| Formula | Space group | Theory | Room-temperature resistivity [μΩ·cm] |
|---|---|---|---|
| SrTiPt₂Al | No. 119 | GGA-PBEsol | 84.2 |